First-principles data

Ru (P6₃/mmc), cleavage along a (0001) plane doped with Co at Ru sites, Co areal density 5.26 nm⁻², i.e. 1 per 3 in-plane primitive cells, uncharged cell, interlayer spacing 2.13 Å at the cut
functional: r2SCAN
remark: this method missed its lab check
relaxed ΔW_sep per Co atom (bulk-to-surface E_seg, negative if embrittling): -0.43 eV
change in relaxed work of separation ΔW_sep/W_sep,0 relative to the pure crystal: -6.3 %